First-principles data

We ran r²SCAN on r²SCAN+rVV10 geometries on one HCl molecule in Si27C18O45H54 model of organosilicate glass (SiCOH) with a methyl-to-silicon ratio of 2:3 (at one supercell's bottleneck, with a closest H–H contact of 2.24 Å and its centre 1.82 Å from the nearest atom of the empty host) (remark: not checked against measurements; the glass is a bond-switching model; a lower path may be missing) and found that its barrier to permeation (highest point of the easiest path through the glass, relative to the free gas) is 0.27 eV and its barrier to diffusion (highest point of the easiest path through the glass, relative to the lowest site) is 0.51 eV.
We ran DD-PBE0 on O at an interstitial site in amorphous In-Ga-Zn oxide (In:Ga:Zn = 3:1:1 at. ratio) (peroxide configuration when the defect charge is 0, one O coordinated by two In (2.23, 2.26 Å), the other by In (2.08 Å) and Ga (2.14 Å)) (remark: a learned potential made the glass; not checked against measurements, and a related check on crystals missed; one site in one model) and found that its transition level below conduction band (0/-2) is 0.56 eV and its transition level above valence band (0/-2) is 2.61 eV.
When the reaction O-H* + Hf(OtBu)4 → O-Hf(OtBu)3* + tBuOH (Hf(OtBu)4 = tetrakis(tert-butoxo)hafnium) at a full inhibitor layer of acetic acid (bound by AcOH + OH* → C2H3O2* + H2O; 3.4 per nm²) on non-crystalline SiO2 with 4.1 surface OH groups per square nanometer (simulation cell cross-section 1.45 nm²) is calculated with optB88-vdW//r²SCAN+rVV10 (remark: not checked against measurements; one patch of a glass that a learned potential made; the separated products may be too high; the slab has a lower form), the reaction energy (from the separated reactants to the separated products) is -0.86 eV.
When an indium substitutional (InCo) in face-centered cubic Co is calculated with RPBE, the local moment on the solute is -0.1 μB and the change in the total moment from the defect is -3.2 μB.
We ran r2SCAN meta-GGA on a freestanding nanowire (growth direction [110], diameter 1.83 nm) of cubic RhAl in Pm-3m (modeled as a periodic Al42Rh42 cell of 84 atoms) and found that its share of the bulk's bonds lost in the ideal cut (bonds of up to 3.09 Å) is 15 % and its share of undercoordinated atoms in the ideal cut is 48 %.
When an O atom (neighbours Ga at 1.83 Å (which has 3 O), Zn at 1.99 Å (4 O), Zn at 2.17 Å (5 O), Zn at 2.29 Å (5 O); 2.86 Å from the defect) at an O vacancy (charge +1; the missing O was bonded to 1 Ga and 3 Zn; nearest metals Ga at 1.5 Å, Zn at 1.9 Å, Zn at 2.2 Å, Zn at 2.3 Å and Zn at 3.4 Å) in amorphous Ga-Zn mixed oxide with a molar Ga-to-Zn ratio of 1:5 is calculated with HSE06 on r²SCAN geometries (remark: a learned potential made the glass; this form is never the stable one in HSE06), the net s spin on the atom (in its PAW sphere) is 0.004 electrons and the net p spin on the atom (in its PAW sphere) is 0.068 electrons.
We ran r²SCAN-D4//ωB97X-D3(BJ) on gaseous CoCp(NH3)⁺ (quartet, cation of: ammine(cyclopentadienyl)cobalt) (remark: the doublet is spin-contaminated, so the true gap may differ much) and found that its electronic energy of the doublet relative to the quartet is 0.28 eV.
When the reaction AcOH → OAc* + H* (by O-H scission, opening one of the surface's Si-Si bonds; AcOH = acetic acid) on Si(100)-(2×1), with one H on each dimer atom (1.18 nm² cell) is calculated with rev-vdW-DF2//r²SCAN+rVV10 (remark: r2SCAN+rVV10 missed its lab check on barriers), the activation barrier (from the adsorbed state) is 1.40 eV and the transition-state energy (relative to the separated reactants) is 1.08 eV.
We ran r2SCAN meta-GGA on cobalt impurity at the CSL Σ5 (310)[001] symmetric tilt boundary in fcc iridium (replacing Ir at the most open boundary site, coverage of one solute atom per 0.94 nm²) (remark: this method missed its lab check) and found that its segregation energy from a substitutional site in bulk Ir (negative if bound) is 0.06 eV.
When the homogeneous gas reaction in which WCl5 and AlH3 swap ligands to yield WHCl4 and AlH2Cl is calculated with PBE0-D3(BJ)//ωB97X-D3(BJ) (remark: not checked against measurements; strong spin-orbit coupling is left out), the reaction enthalpy at 298 K is -77.6 kJ/mol.
We ran optB88-vdW//rev-vdW-DF2 on HCO(ads) on Ru(0001) with an initial EtCp coverage of 1.3 per nm² (cell cross-section 1.59 nm^2) (remark: the same calculation in rev-vdW-DF2 missed its lab check on clean surfaces; an adsorbed state may be short-lived) and found that its formation energy (against CH4(g), H2O(g) and H2(g)) is 1.00 eV.
We ran r²SCAN on r²SCAN+rVV10 geometries on the reaction Ti-O + HF → Ti-F + H-O of one molecule with one Ti-O bond in amorphous TiO2 (at one 1.95 Å bond picked as typical, with the attacked Ti bonded to 6 O, and the leaving O to 3 Ti at angles of 107° and 135° to the bond) (remark: the same calculation in r2SCAN+rVV10 missed its lab check on reaction energies; a learned potential made the glass; other bonds change too; the search is unsure in glasses with a metal; the molecule splits at another bond first; the attacked bond doesn't fully break) and found that its reaction energy (from the free gas and the empty glass, negative if favourable) is 0.22 eV.
We ran r²SCAN+rVV10 on HfO2 with the monoclinic P21/c structure, Ba acceptors on 3.12% of the cation sublattice, O-site vacancies (1.56%) providing charge compensation (fully relaxed Hf31BaO63 supercell, one special quasi-random structure) and found that its mean Bader charge of Ba is 1.53 e, its mean Bader charge of Hf is 2.72 e and its mean Bader charge of O is -1.36 e.
We ran r²SCAN+rVV10 on polar orthorhombic (Pca21) ZrO2 with Zn on 3.12% of the cation sites and W on 3.12% of the cation sites (fully relaxed Zr30ZnWO64 supercell, one special quasi-random structure) and found that its mean Born effective charge of Zn is 2.66 e, its mean Born effective charge of Zr is 5.38 e, its mean Born effective charge of W is 6.83 e and its mean Born effective charge of O is -2.67 e.
We ran DFT (PBEsol) on wurtzite GaN with Sc on 33.3% of the cation sites ((0001) film at -3% biaxial strain, one quasi-random Ga32Sc16N48 cell, single domain) (remark: not checked against measurements) and found that its elastic constant C11 is 296 GPa, its elastic constant C12 is 157 GPa, its elastic constant C13 is 131 GPa, its elastic constant C33 is 296 GPa and its elastic constant C44 is 56 GPa.
We ran PBEsol + Boltzmann transport with a constant mean free path on cubic LiRhAl2 in Fm-3m (r2SCAN-relaxed structure) (remark: not checked against measurements) and found that its transverse orbital magnetoresistance Δρ/ρ (averaged over three axes, with field times mean free path at 100 T nm) is 0.38 %, its transverse orbital magnetoresistance Δρ/ρ (averaged over three axes, with field times mean free path at 1000 T nm) is 15 %, its longitudinal orbital magnetoresistance Δρ/ρ (averaged over three axes, with field times mean free path at 100 T nm) is 0.24 % and its longitudinal orbital magnetoresistance Δρ/ρ (averaged over three axes, with field times mean free path at 1000 T nm) is 9.7 %.
When an isolated pair of neutral I and Hg atoms (lowest electronic state found, positive if the Hg end is positive) is calculated with scalar-relativistic r²SCAN, the dipole moment (2.6 Å apart) is 1.76 D.
When Al(CH3CH(CH2)CH3)* → Al* + CH3CH(CH2)CH3* on Al/Ir-terminated IrAl(110) is calculated with r²SCAN+rVV10//rev-vdW-DF2 (remark: the same calculation in rev-vdW-DF2 missed its lab check; a much lower path may exist), the activation barrier from the adsorbed reactant is 1.80 eV.
We ran B2GP-PLYP-D3(BJ)//ωB97X-D3(BJ) on gaseous HfF4(AsH3) (name: (arsine)tetrafluorohafnium) (remark: not checked against measurements) and found that its vertical ionization energy is 11.47 eV, its adiabatic ionization energy (the cation is in loosely held pieces) is 9.66 eV, its adiabatic electron affinity is 0.27 eV and its anion vertical detachment energy is 1.46 eV.
When an inhibitor layer of (dimethylamino)trimethylsilane (bound by SiMe3(NMe2) → SiC5H14N* + ½ H2) on clean (110) facet of Mo (simulation cell cross-section 1.54 nm²) is calculated with optB88-vdW//r²SCAN+rVV10 (remark: r2SCAN+rVV10 missed its lab check on layers' densities and losses), the saturation coverage (until sites run out or further molecules gain over 1.1 eV less than the first) is 2.6 molecules per nm².
When the interstitial-substitutional O-P pair (P on the Al site) in cubic Al in Fm-3m (4.57 Å pair in a 108-site cell, 1 host atom common to both first shells, O–Al coordination number 4) is calculated with r2SCAN meta-GGA (remark: not checked against measurements), the binding energy (positive if they attract) is 0.022 eV.
We ran harmonic transition-state theory on rev-vdW-DF2 on the reaction BCl2* → BCl* + Cl* on W(110) (remark: this method missed its lab check on barriers) and found that its log10 of the forward rate constant in s⁻¹ (200 °C) is 12.4, its log10 of the forward rate constant in s⁻¹ (300 °C) is 12.5, its log10 of the forward rate constant in s⁻¹ (400 °C) is 12.6 and its log10 of the backward rate constant in s⁻¹ (300 °C, per site at unit coverages) is 1.8.
We ran scalar-relativistic PBE0 on an isolated pair of neutral F and Ar atoms (lowest electronic state found, classical scattering by the repulsive part of the potential, by centre-of-mass energy) (remark: not checked against measurements) and found that its momentum-transfer cross section (at 100 eV) is 2.16 Å², its momentum-transfer cross section (at 300 eV) is 1.26 Å², its momentum-transfer cross section (at 1000 eV) is 0.575 Å² and its momentum-transfer cross section (at 3000 eV) is 0.228 Å².
When the first transition state in the aqueous cleavage of the Si-C bond of Si(OH)3-CH2Cl (a cluster model of a low-k film, as made or after a plasma) by HF (3 further explicit waters, etchant at 1 mol/L, associative path; at this point: Si-F forms and 2 H transfers) is calculated with B3LYP-D4/C-PCM, the Si-C distance (bond to the leaving group) is 1.903 Å, the magnitude of the imaginary frequency is 454 cm-1, the Si-F distance (forming bond) is 1.936 Å and the angle between the forming bond and the bond to the leaving group is 82 degrees.
When SrTiO3 (perovskite, 4 f.u. cell, 1 La in place of Sr, 1 Al in place of Ti) (lowest-energy config. found, (001) film, ε_biaxial = +3%, SG P1) is calculated with DFT (PBEsol) (remark: not checked against measurements; for one orientation of the dopants), the strain energy relative to the stress-free cell is 99.3 meV per formula unit and the mean in-plane stress (positive if tensile) is 7.7 GPa.
We ran PW6B95-D3(BJ)//ωB97X-D3(BJ) on the product complex of the gas-phase silylation Rh(CH2CHCH2)(CO)2 + SiH4 → Rh(SiH3)(CO)2 + CH3CHCH2 (singlet) (remark: not checked against measurements) and found that its enthalpy at 298 K relative to the separated reactants is -39.7 kJ/mol.
We ran DD-PBE0 on HSE06 geometries on the oxygen–vacancy pair (VC–OC) in cubic C in Fd-3m (charge 0, spin 1, about C3v symmetry, nucleus: C with 4 C at 1.54 to 1.55 Å, 2.45 Å from the atom with the most spin, mean of 6 alike) and found that its isotropic ¹³C hyperfine coupling a is 14.0 MHz, its axial ¹³C hyperfine coupling b (A∥ = a + 2b) is 1.95 MHz and its net spin on the atom (in its Voronoi cell) is 0.030 electrons.
When the reaction [C2H3O2]* + MoCl5 → Cl* + [C2H3O2]MoCl4* at a full inhibitor layer of acetic acid (bound by AcOH + OH* → C2H3O2* + H2O; 3.9 per nm²) on non-crystalline Ta2O5 with 4.7 surface OH groups per square nanometer (simulation cell cross-section 1.27 nm²) is calculated with rev-vdW-DF2//r²SCAN+rVV10 (remark: not checked against measurements; from a constrained structure, not a true saddle; one patch of a glass that a learned potential made; the slab has a lower form), the transition-state energy (relative to the separated reactants) is -0.64 eV and the activation barrier (from the adsorbed state) is 0.63 eV.
We ran HSE06 on r²SCAN geometries on an O atom (bonded to 1 In and 2 Ga; 3.91 Å from the defect) at interstitial H (charge +1; as a hydroxyl; nearest metals Zn at 2.4 Å, In at 2.6 Å, In at 2.6 Å, Ga at 2.9 Å and Ga at 3.0 Å) in amorphous In-Ga-Zn-O (In:Ga:Zn = 1:2:1) (remark: such values missed their lab check; a learned potential made the glass) and found that its quadrupole coupling C_Q of ¹⁷O is 5.33 MHz.
When HfO2 with the monoclinic P21/c structure, In acceptors on 12.5% of the cation sublattice, O-site vacancies (3.12%) providing charge compensation (fully relaxed Hf28In4O62 supercell, one special quasi-random structure) is calculated with r2SCAN meta-GGA (remark: not checked against measurements), the energy relative to the polar Pca21 phase is -54.9 meV per formula unit.
When orthorhombic TiSi in Pnma (stoichiometric composition) is calculated with r²SCAN + transition-state theory with r²SCAN vibrations (remark: this method missed its lab check on diffusion in compounds; leaves out a mechanism that could be faster; a lower path may exist), the Arrhenius activation energy at 300 °C of the net-transport (not tracer) diffusivity of Ti (along b) is 5.14 eV, the log10 of the net-transport (not tracer) diffusivity of Ti in cm²/s at 100 °C (along b) is -69.3, the log10 of the net-transport (not tracer) diffusivity of Ti in cm²/s at 300 °C (along b) is -45.1, the log10 of the net-transport (not tracer) diffusivity of Ti in cm²/s at 400 °C (along b) is -38.4, the prefactor of the net-transport (not tracer) diffusivity of Ti (along b) is 1 cm²/s and the activation volume of the net-transport (not tracer) diffusivity of Ti (along b) is 1.42 atomic volumes.
When a pair of neutral Ar and Sn atoms in vacuum (head-on approach along the lowest potential curve found, at the stated c.m. energy) is calculated with scalar-relativistic ωB97M-V (remark: not checked against measurements), the distance of closest approach (at 1 eV) is 2.334 Å, the distance of closest approach (at 3 eV) is 2.052 Å, the distance of closest approach (at 10 eV) is 1.731 Å, the distance of closest approach (at 30 eV) is 1.438 Å, the distance of closest approach (at 100 eV) is 1.111 Å and the distance of closest approach (at 300 eV) is 0.834 Å.